formula & space group & system & functional & result \\
\hline
antiperovskite Li3OBr & Pm-3m & holes & r²SCAN + spin-orbit coupling & absolute Seebeck coefficient S(T = 600 K) at doping level N = 1e+18 cm⁻³ 800 μV/K; absolute Seebeck coefficient S(T = 600 K) at doping level N = 1e+19 cm⁻³ 602 μV/K; absolute Seebeck coefficient S(T = 600 K) at doping level N = 1e+20 cm⁻³ 405 μV/K; absolute Seebeck coefficient S(T = 600 K) at doping level N = 1e+21 cm⁻³ 219 μV/K \\
Cs$_{2}$Zn$_{3}$O$_{4}$ & Ibam, orthorhombic & - & DFT-r2SCAN & maximum phonon wavenumber 564 cm-1; ω$_{LO}$,max at Γ 555 cm-1; phonon band center 241 cm-1; Debye temperature θ$_{D}$ from the average phonon frequency 462 K; widest phononic band gap 31 cm-1; E$_{ZPE}$ 44.7 meV per atom \\
L21 Co$_{2}$TiSi & - & inner-shell 2p electrons of Ti atoms, reference: titanium, in space group 194 & DFT-r2SCAN & Fermi-referenced E$_{B}$ 454.02 eV; chemical shift of the core level 0.22 eV; initial-state contribution to the binding energy shift 0.02 eV; final-state contribution to the core-level shift 0.20 eV \\
orthorhombic MgGeN$_{2}$ & Pna2$_{1}$, orthorhombic & - & DFT-r2SCAN & hole polaron coupling constant α 1.4; Fröhlich coupling constant α$_{e}$ 0.62 \\
HgCdTe2 & R3m & - & HSE06 + spin-orbit coupling & relaxation-time-normalized electrical conductivity of the undoped crystal parallel to the a axis at room temperature 0.0022 ×10¹⁸ per Ω m s; relaxation-time-normalized electrical conductivity of the undoped crystal parallel to the a axis at 600 K 0.12 ×10¹⁸ per Ω m s; relaxation-time-normalized electrical conductivity of the undoped crystal parallel to the a axis at 900 K 0.56 ×10¹⁸ per Ω m s; undoped electrical conductivity over relaxation time along the c axis at room temperature 0.0018 ×10¹⁸ per Ω m s; undoped electrical conductivity over relaxation time along the c axis at 600 K 0.10 ×10¹⁸ per Ω m s; undoped electrical conductivity over relaxation time along the c axis at 900 K 0.46 ×10¹⁸ per Ω m s \\
Cu2ZnGeSe4 & I-4 & - & DFT-r2SCAN & ω$_{LO}$,max 265 cm-1 \\
PbHfS$_{3}$ & Pnma, orthorhombic & n-type carriers & HSE06 + spin-orbit coupling & peak relaxation-time-normalized power factor at room temperature 8.9 ×10¹⁰ W/(m K² s); peak relaxation-time-normalized power factor at 600 K 26 ×10¹⁰ W/(m K² s); peak relaxation-time-normalized power factor at 900 K 42 ×10¹⁰ W/(m K² s) \\
CaAgP & P$\bar{6}$2m, hexagonal & - & HSE06 + spin-orbit coupling & thermopower S (undoped, T = 300 K) -52 μV/K; thermopower S (undoped, T = 600 K) -28 μV/K; thermopower S (undoped, T = 900 K) -18 μV/K \\